Simulation summary

CsIn3 in I-4m2, indium-site germanium (5-fold site), with 5.56% germanium | DFT-LDA | theoretical ε(lowest unoccupied) − ε(highest occupied) 0.000 eV
Ge2Si2Sn in Imm2, neutral tin vacancy (site 2 of 2), calculated in a cell of 30 atoms | HSE06 hybrid DFT | theoretical ε(lowest unoccupied) − ε(highest occupied) 0.000 eV
Al3As2B2P3 in R3m, neutral arsenic-on-aluminum antisite defect (next to 3 As and 1 P), calculated in a cell of 70 atoms | HSE06 hybrid DFT | theoretical ε(lowest unoccupied) − ε(highest occupied) 0.838 eV
Ti4AlN3 in P63/mmc, Ga substituting for Al, 16.7% Ga | DFT-LDA | theoretical ε(lowest unoccupied) − ε(highest occupied) 0.000 eV